a (11-20)-oriented Pt6Ga5Sn surface (P-62m) (slab: large) was studied in RPBE, where its adsorption energy of atomic hydrogen at the GGA-RPBE level equals -0.02 eV. Within RPBE, a (110)-oriented CsCl-type IrGa surface (Pm-3m) (slab: large) is found to have an adsorption energy of atomic hydrogen at the GGA-RPBE level of -0.50 eV, an adsorption energy of atomic sulfur at the GGA-RPBE level of -1.12 eV and a RPBE adsorption energy of H relative to that of S of 0.62 eV. a (001)-oriented KSrRh3PtBi4 surface (Pm) was studied in RPBE (remark: relaxed again to a volume 8% larger than its try's), where its adsorption energy of atomic hydrogen at the GGA-RPBE level equals -0.13 eV, its adsorption energy of atomic sulfur at the GGA-RPBE level equals -1.03 eV and its RPBE adsorption energy of H relative to that of S equals 0.90 eV. Within RPBE, a (001)-oriented Mn3N surface (I4/mmm) is found to have an adsorption energy of atomic hydrogen at the GGA-RPBE level of -0.06 eV, an OH adsorption energy using the revised PBE functional of Hammer, Hansen and Nørskov of 0.39 eV and a relative adsorption energy E_ad(H) − E_ad(OH) at the RPBE level of -0.45 eV.